DFT results

We ran LAK ΔSCF on r2SCAN geometries on an O atom (neighbours Zn at 1.95 Å (which has 4 O), Zn at 2.11 Å (4 O), In at 2.11 Å (6 O), In at 2.13 Å (5 O); 2.34 Å from the defect) at interstitial H (charge -1; as H on metal; nearest metals Zn at 1.6 Å, Zn at 1.7 Å, Zn at 2.9 Å, Zn at 3.1 Å and In at 3.3 Å) in amorphous InGaZnO4 of low density (5.53 g/cm³) (remark: not checked against measurements; a learned potential made the glass; usually not the lowest form at this charge; without the cell's charged background, about 0.2 eV higher per unit of positive charge) and found that its O 1s core-level shift (CLS) from the mean O binding energy in the pristine film is -0.33 eV.
When the reaction [C4H9O3P]H* + Ru(EtCp)2 → [C4H9O3P]Ru(EtCp)* + EtCpH (Ru(EtCp)2 = bis(ethylcyclopentadienyl)ruthenium) at a full inhibitor layer of butylphosphonic acid (bound by BuPO3H2 + OH* → PC4H10O3* + H2O; 0.7 per nm²) on methylated amorphous SiO2 as a model for SiOCH, with 2.8 Si–CH3 nm⁻² and 1.4 OH nm⁻² (1.45 nm² surface unit cell, gas-phase pressure of 10 Pa) is calculated with transition-state theory on ωB97M-V//r2SCAN+rVV10 (remark: not checked against measurements; one patch of a glass that a learned potential made; the slab may have a lower form; with estimated vibrations), the Arrhenius activation energy of the surface reaction starting from the adsorbed state at 250 °C is 2.37 eV, the log10 of the first-order rate constant for reaction of the adsorbed species, in s⁻¹, at 250 °C is -9.7, the log10 of the backward rate constant (s⁻¹) at 250 °C is 4.0, the E_a for desorption of the gaseous product (Arrhenius, 250 °C) is 1.02 eV, the log10(k_des/s⁻¹) of the gaseous product at 250 °C is 9.4 and the log10 of the reactive sticking coefficient at 250 °C is -19.7.